Computed values

CCSD(T)//PBE0-D3(BJ) predicts that the gas-phase reaction Si(CH3)3(N(CH3)2) → Si(CH2)(CH3)(N(CH3)2) + CH4 (remark: the same calculation in ωB97M-V missed its lab check on main-group barriers) has an activation enthalpy at 298 K (one step) of 349.8 kJ/mol.
ωB97M-V//PBE0-D3(BJ) gives the gas-phase reaction Ta(NtBu)Et3 → Ta(NtBu)HEt2 + C2H4 (remark: not checked against measurements; the saddle lies below the separated products) an activation enthalpy at 298 K (one step) of 113.2 kJ/mol, a Gibbs energy of activation at 298 K and 1 bar (one step) of 120 kJ/mol, a Gibbs energy of activation at 500 K and 1 bar (one step) of 123 kJ/mol and a Gibbs energy of activation at 700 K and 1 bar (one step) of 125 kJ/mol.
CCSD(T)//PBE0-D3(BJ) gives the gas-phase reaction Cu(OtBu) → Cu(OH) + Me2C=CH2 (remark: not checked against measurements) an activation enthalpy at 298 K (one step) of 231.3 kJ/mol.
PW6B95-D3(BJ)//ωB97X-D3(BJ) gives the gas-phase ligand redistribution reaction Si(CH3)3(N(CH3)2) + AlH3 → SiH(CH3)2(N(CH3)2) + AlH2(CH3) (remark: not checked against measurements) an activation enthalpy at 298 K (from separated reactants, singlet path) of 53.6 kJ/mol.